At the r²SCAN level, the (110) surface plane of TaTiAl8 intermetallic (P2/m, no. 10) (10.2-Å-thick slab) shows a DOS within ~0.2 eV of EF of 0.616 states/eV per atom.